Simulation summary

formula, symmetry, case, functional, remark, result
indium arsenide, -, "Sn_In, with the pure elements as reservoirs", rev-vdW-DF2 with HSE06 band edges, not checked against measurements, midgap formation energy 0.03 eV; lowest-formation-energy charge state at midgap 1 e
2H-MoSe2, P63/mmc, "interstitial Ru, with the pure elements as reservoirs", r²SCAN+rVV10 with HSE06 band edges, a lower state may be missing; not checked against measurements, midgap formation energy 3.37 eV; lowest-formation-energy charge state at midgap 0.00 e
baddeleyite-type hafnium oxide, -, "Al_Hf, with the pure elements as reservoirs", r²SCAN with HSE06 band edges, not checked against measurements, midgap formation energy 3.52 eV; lowest-formation-energy charge state at midgap -1 e
HZO, Cmmm, "Mg_Zr, with the pure elements as reservoirs", rev-vdW-DF2 with HSE06 band edges, not checked against measurements, midgap formation energy 3.53 eV; lowest-formation-energy charge state at midgap -2 e
cubic diamond (carbon), -, "B_C, with the pure elements as reservoirs", r²SCAN with HSE06 band edges, not checked against measurements, midgap formation energy -0.65 eV; lowest-formation-energy charge state at midgap -1 e
4H-SiC, P63mc, "Na on C's site, on the 2b site with 4 Si neighbours at a mean 1.88 Å, with the pure elements as reservoirs", hybrid DFT (HSE06), not checked against measurements, midgap formation energy 9.27 eV; lowest-formation-energy charge state at midgap 2 e; formation energy E_f of the defect with charge +3 for a Fermi level at the top of the valence band 4.99 eV; formation energy E_f of the defect with charge +2 for a Fermi level at the top of the valence band 6.13 eV; formation energy E_f of the defect with charge +1 for a Fermi level at the top of the valence band 7.71 eV; formation energy E_f of the defect with charge 0 for a Fermi level at the top of the valence band 9.98 eV
aluminum antimonide, -, "C_Al, with the pure elements as reservoirs", hybrid DFT (HSE06), not checked against measurements, midgap formation energy 5.09 eV; lowest-formation-energy charge state at midgap 0.00 e; formation energy E_f of the defect with charge +1 for a Fermi level at the top of the valence band 4.36 eV; formation energy E_f of the defect with charge 0 for a Fermi level at the top of the valence band 5.09 eV; formation energy E_f of the defect with charge -1 for a Fermi level at the top of the valence band 6.19 eV
ZrO2, Pca21, "interstitial Ru, with the pure elements as reservoirs", rev-vdW-DF2 with HSE06 band edges, a lower state may be missing; not checked against measurements, midgap formation energy 4.36 eV; lowest-formation-energy charge state at midgap 2 e
2H-tungsten diselenide, -, "Cl_Se, with the pure elements as reservoirs", rev-vdW-DF2 with HSE06 band edges, not checked against measurements, midgap formation energy 0.63 eV; lowest-formation-energy charge state at midgap 1 e
zinc-blende InP, F-43m, "Gd on In's site, with the pure elements as reservoirs", r²SCAN+rVV10 with HSE06 band edges, the guest's 4f shell is frozen; not checked against measurements, midgap formation energy -1.23 eV; lowest-formation-energy charge state at midgap 0.00 e
monoclinic gallium oxide, -, "N_i, with the pure elements as reservoirs", rev-vdW-DF2 with HSE06 band edges, a lower state may be missing; not checked against measurements, midgap formation energy 4.54 eV; lowest-formation-energy charge state at midgap 1 e
γ-indium monoselenide, R3m, "W_i, in the growth that favours it most, with chemical potentials relative to the elements of 0 eV for W", r²SCAN+rVV10 with HSE06 band edges, a lower state may be missing; not checked against measurements, midgap formation energy 4.69 eV
tetragonal lead titanate, -, "As_O, on the 1b site with 1 Ti neighbours at a mean 1.76 Å, with the pure elements as reservoirs", hybrid DFT (HSE06), not checked against measurements, midgap formation energy 6.24 eV; lowest-formation-energy charge state at midgap 3 e; formation energy E_f of the defect with charge +3 for a Fermi level at the top of the valence band 1.52 eV; formation energy E_f of the defect with charge -1 for a Fermi level at the top of the valence band 7.86 eV
trigonal tellurium, -, "W_i, with the pure elements as reservoirs", hybrid DFT (HSE06), an unsure finite-size correction; a lower state may be missing; a hybrid suits this metal reservoir poorly; not checked against measurements, midgap formation energy 3.00 eV; lowest-formation-energy charge state at midgap 0.00 e; formation energy E_f of the defect with charge +3 for a Fermi level at the top of the valence band 2.39 eV; formation energy E_f of the defect with charge +1 for a Fermi level at the top of the valence band 2.66 eV; formation energy E_f of the defect with charge 0 for a Fermi level at the top of the valence band 3.00 eV; formation energy E_f of the defect with charge -2 for a Fermi level at the top of the valence band 4.44 eV
C-type yttrium oxide, -, "Cu_i, with the pure elements as reservoirs", r²SCAN with HSE06 band edges, a lower state may be missing; not checked against measurements, midgap formation energy 2.26 eV; lowest-formation-energy charge state at midgap 1 e
gallium arsenide, -, "Fe_Ga, with the pure elements as reservoirs", hybrid DFT (HSE06), a hybrid suits this metal reservoir poorly; not checked against measurements, midgap formation energy 1.02 eV; lowest-formation-energy charge state at midgap -1 e; formation energy E_f of the defect with charge 0 for a Fermi level at the top of the valence band 1.33 eV; formation energy E_f of the defect with charge -1 for a Fermi level at the top of the valence band 1.70 eV
zircon-type ZrSiO4, -, "Ar_i, with the pure elements as reservoirs", r²SCAN with HSE06 band edges, a lower state may be missing; not checked against measurements, midgap formation energy 7.51 eV; lowest-formation-energy charge state at midgap 0.00 e
GeSi3, P-4m2, "Cd_Ge, an ordered alloy, with the pure elements as reservoirs", r²SCAN with HSE06 band edges, not checked against measurements, midgap formation energy 2.53 eV; lowest-formation-energy charge state at midgap -1 e
tetragonal BaTiO3, P4mm, "Ge on Ti's site, with the pure elements as reservoirs", rev-vdW-DF2 with HSE06 band edges, the perfect host is probably unstable at 0 K; not checked against measurements, midgap formation energy 5.05 eV; lowest-formation-energy charge state at midgap 0.00 e
rutile titanium dioxide, P42/mnm, "As_Ti, with the pure elements as reservoirs", r²SCAN with HSE06 band edges, not checked against measurements, midgap formation energy 5.84 eV; lowest-formation-energy charge state at midgap 1 e
rutile germanium dioxide, -, "Cl_i, with the pure elements as reservoirs", r²SCAN with HSE06 band edges, a lower state may be missing; not checked against measurements, midgap formation energy 8.04 eV; lowest-formation-energy charge state at midgap 1 e
Pb2ZrTiO6, R3m, "N on O's site, on the 9b site with 1 Zr + 1 Ti + 1 Pb neighbours at a mean 2.19 Å, with the pure elements as reservoirs", rev-vdW-DF2 with HSE06 band edges, not checked against measurements, midgap formation energy 4.09 eV; lowest-formation-energy charge state at midgap -1 e
diamond-cubic Ge, Fd-3m, "interstitial N, with the pure elements as reservoirs", r²SCAN with HSE06 band edges, an unsure finite-size correction; a lower state may be missing; not checked against measurements, midgap formation energy 2.67 eV; lowest-formation-energy charge state at midgap -1 e
sinoite (disilicon dinitride oxide), -, "Mn_Si, with the pure elements as reservoirs", hybrid DFT (HSE06), a hybrid suits this metal reservoir poorly; not checked against measurements, midgap formation energy 3.27 eV; lowest-formation-energy charge state at midgap -1 e; formation energy E_f of the defect with charge +1 for a Fermi level at the top of the valence band 3.42 eV; formation energy E_f of the defect with charge 0 for a Fermi level at the top of the valence band 4.44 eV; formation energy E_f of the defect with charge -1 for a Fermi level at the top of the valence band 6.57 eV; formation energy E_f of the defect with charge -2 for a Fermi level at the top of the valence band 10.38 eV